compound; space group; case; functional; remark; result
hydroxylated (101) face of α-cristobalite SiO2 with 4.9 OH nm⁻² present as single silanols; -; band of the O-H stretch of hydrogen-bonded OH bonded to Si and Ta (one mode per cell) at the reacting site before the step Ta-O-H* + HfCl4 → Ta-O-HfCl3* + HCl (earlier: TaCl5 binds at O-H and loses Cl as HCl, then H2O replaces the grafted group's Cl with OH, releasing HCl (four times)), slab model with a cell area of 1.6 nm²; DFT-PBEsol; not checked against measurements; infrared intensity (per cell, field normal to the surface) 290 km/mol
amorphous oxide with a metal composition of In:Ga:Zn = 1:3:6; -; "In atom (bonded to 6 O; 3.86 Å from the defect) at an O vacancy (charge 0; the missing O was bonded to 1 Ga and 3 Zn; nearest metals Zn at 1.7 Å, Zn at 1.7 Å, Zn at 1.9 Å, Ga at 2.1 Å and Ga at 3.3 Å)"; LAK on r2SCAN geometries; "such values missed their lab check, which had only other elements; a learned potential made the glass"; quadrupole coupling C_Q of ¹¹⁵In 174 MHz
reaction WH2Cp2* → WHCp2* + H* on W(110); -; -; harmonic transition-state theory on r2SCAN+rVV10//rev-vdW-DF2; "the same calculation in rev-vdW-DF2 missed its lab check on barriers; an adsorbate's ring lies on the surface, and has nearly left its metal; it probably has a faster way to split"; "log10 of the forward rate constant in s⁻¹ (200 °C) 12.0; log10 of the forward rate constant in s⁻¹ (300 °C) 12.3; log10 of the forward rate constant in s⁻¹ (400 °C) 12.5; log10 of the backward rate constant in s⁻¹ (300 °C, per site at unit coverages) 9.0"
amorphous Al2O3 film on amorphous In3GaZn2O8; -; "O vacancy with added 2 H (charge +4; 2.3 Å into the amorphous In3GaZn2O8 from the interface; nearest its centre are In at 1.6 Å, O at 2.1 Å and O at 2.1 Å) in a stack"; PBEsol on HSE06 geometries; "atoms' shifts narrowly missed their lab check; one small model of the interface; includes a wider rearrangement of the stack; an unsure alignment; the passivant doesn't stay bonded at the defect; the defect has rebonded away from its first site"; "initial-state O 1s binding-energy shift caused by the defect (one atom 2.9 Å from the defect's centre, the highest in value of 3 sorts there) 0.76 eV; initial-state Zn 2p binding-energy shift caused by the defect (one atom 3.0 Å from the defect's centre) 0.61 eV; initial-state O 1s binding-energy shift caused by the defect (one atom 3.1 Å from the defect's centre) 0.24 eV; initial-state In 3d binding-energy shift caused by the defect (one atom 3.2 Å from the defect's centre) 1.05 eV; initial-state O 1s binding-energy shift caused by the defect (one atom 3.3 Å from the defect's centre) 1.40 eV; initial-state Zn 2p binding-energy shift caused by the defect (one atom 3.4 Å from the defect's centre) 0.19 eV"
Zn3MgSe4; P-43m; point defect Sc_Mg, chemically ordered alloy; DFT-HSE06; "a further charge may be stable; this method missed its lab check"; "highest stable charge 1 e; lowest stable charge 0.00 e"
antipolar Pbca phase of ZrO2 with Ga substituted on 12.5% of the cation sites and 3.12% of the O sites vacant for charge compensation; -; Zr28Ga4O62 SQS supercell, one configuration, matched to the polar phase's (111) plane at 0% biaxial strain, own lowest-energy orientation; r2SCAN+rVV10; -; "mean Bader charge of Ga 2.00 e; mean Bader charge of Zr 2.68 e; mean Bader charge of O -1.34 e"
amorphous In-Zn oxide (In:Zn = 1:2); -; "O atom (bonded to 1 In and 3 Zn; 3.26 Å from the defect) at an O vacancy (charge 0; the missing O was bonded to 4 Zn; nearest metals Zn at 1.4 Å, Zn at 1.6 Å, Zn at 1.7 Å, Zn at 2.3 Å and Zn at 3.1 Å)"; DFT-r2SCAN; "such values missed their lab check; a learned potential made the glass"; "quadrupole coupling C_Q of ¹⁷O 3.18 MHz; field-gradient asymmetry η 0.45"
MoP (molybdenum monophosphide); P-6m2; (11-20) facet, WC-type structure, 16.2 Å slab, cut between atomic planes 1.62 Å apart, with Mo and P outermost on both sides, reconstructed in a cell of 3.18 × 11.21 Å, on one of the slab's two faces, for the P atom 1.92 Å below the outermost atom; DFT-r2SCAN; "r2SCAN probably overstates the clean faces' magnetism; may depend on the slab's thickness"; "Bader charge -0.79 e; shortest P-Mo distance 2.41 Å"
non-crystalline Ga-Zn oxide of metal composition Ga:Zn = 2:1; -; O atom (neighbours Ga at 1.81 Å (which has 4 O), Ga at 1.86 Å (4 O), Zn at 1.99 Å (4 O)), non-defective cell, melt-quench realization 6, spectrum broadened by 1 eV, photon energies calibrated using the experimental ZnO peak; r2SCAN with a full core hole; "not checked against measurements; a learned potential made the glass"; "peak cross-section of the O K-edge absorption (1st of 3 peaks) 0.76 Mb; peak cross-section of the O K-edge absorption (2nd of 3 peaks) 1.38 Mb; peak cross-section of the O K-edge absorption (3rd of 3 peaks) 0.38 Mb"
gaseous InCl2(dmae); -; name: dichloro(2-dimethylaminoethoxo)indium; G0W0@ωB97X-D3(BJ)//ωB97X-D3(BJ); not checked against measurements; "binding energy of occupied level 14 (counted from the highest, with levels of like energy grouped) 15.4 eV; binding energy of occupied level 15 (counted from the highest, with levels of like energy grouped) 15.9 eV; binding energy of occupied level 16 (counted from the highest, with levels of like energy grouped) 16.9 eV; binding energy of occupied level 17 (counted from the highest, with levels of like energy grouped) 17.7 eV; binding energy of occupied level 18 (counted from the highest, with levels of like energy grouped) 20.0 eV; binding energy of occupied level 19 (counted from the highest, with levels of like energy grouped) 21.9 eV"
non-crystalline Ga-Zn oxide of metal composition Ga:Zn = 1:1; -; "O atom (bonded to 1 Ga and 2 Zn; 1.69 Å from the defect) at interstitial H (charge +1; as a hydroxyl; nearest metals Zn at 2.2 Å, Zn at 2.5 Å, Ga at 2.7 Å, Zn at 2.7 Å and Ga at 2.8 Å)"; DFT-r2SCAN; "such values missed their lab check; a learned potential made the glass; includes a lasting rearrangement of the glass"; "quadrupole coupling C_Q of ¹⁷O -4.29 MHz; field-gradient asymmetry η 0.88"
SnS-type Janus monolayer PbSnSe2 having Sn–Se atoms on the top face and Pb–Se atoms on the bottom face; -; geometry optimization started from a polar phase; r2SCAN+rVV10; not checked against measurements; calculated band gap 1.36 eV